Computed values

hafnium(IV) oxide (HfO2) (space group Pca21), titanium–oxygen defect pair (Ti_Hf–O_i), charge +1, spin 1/2, about C1 symmetry, nucleus: O with 1 Ti at 1.99 Å and 2 Hf at 2.09 to 2.12 Å, 3.34 Å from the atom with the most spin / PBEsol on HSE06 geometries (remark: this charge is never the stable one; the electron may be partly the host's own) / a_iso(¹⁷O) -3.36 MHz / anisotropic ¹⁷O hyperfine coupling constant b (A∥ = a + 2b) -5.07 MHz / oxygen-17 quadrupole coupling constant (QCC) -2.08 MHz / atomic spin population (Voronoi partitioning) 0.032 electrons
monoclinic ZrO2 (space group P21/c), Ga on Zr's site next to Ta on Zr's site, charge +1, spin 1/2, about C1 symmetry, nucleus: O with 1 Ga at 2.15 Å and 2 Zr at 2.27 to 2.30 Å, with the most spin / r2SCAN on HSE06 geometries (remark: a lower, rearranged state exists; in a test radical the isotropic part was over 25% off the all-electron value) / a_iso(¹⁷O) -95.5 MHz / anisotropic ¹⁷O hyperfine coupling constant b (A∥ = a + 2b) -118 MHz
α-Al2O3 (space group R-3c), C on O's site next to Ga on Al's site, charge -1, spin 1/2, about C1 symmetry, nucleus: O with 4 Al at 1.86 to 1.94 Å, 2.87 Å from the atom with the most spin / HSE / a_iso(¹⁷O) -9.07 MHz / anisotropic ¹⁷O hyperfine coupling constant b (A∥ = a + 2b) -2.51 MHz / oxygen-17 quadrupole coupling constant (QCC) 2.24 MHz / asymmetry parameter η 0.72 / atomic spin population (Voronoi partitioning) 0.015 electrons / net s-electron spin within the atom's projector augmented-wave sphere 0.001 electrons